DFT results

According to LDA (VWN), TaS2 in R-3m has a density of states within about 0.2 eV of the Fermi level of 0.487 states/eV per atom and a mean Fermi velocity of 5.327 10⁵ m/s. According to r²SCAN+D3(BJ), ordered Ta<sub>0.5</sub>Nb<sub>0.5</sub>C in R-3m (-3% biaxial strain in the (0001) plane) has a density of states within about 0.2 eV of the Fermi level of 0.316 states/eV per atom, a mean Fermi velocity of 8.078 10⁵ m/s, an energy relative to the unstrained cell of 42.85 meV/atom and a mean in-plane stress, positive in tension of -21.67 GPa. According to PET-OMAD-S (machine-learned potential), Pt<sub>2</sub>Pd<sub>2</sub>GeSi<sub>3</sub> in Pm (+2% biaxial strain in the (001) plane, other dimensions held) has an energy relative to the unstrained cell of 12.64 meV/atom and a mean in-plane stress, positive in tension of 6.470 GPa. According to PET-OMAD-S (machine-learned potential), NiAs-type beryllium telluride in P6<sub>3</sub>/mmc has an energy relative to the wurtzite structure of 405.9 meV/atom.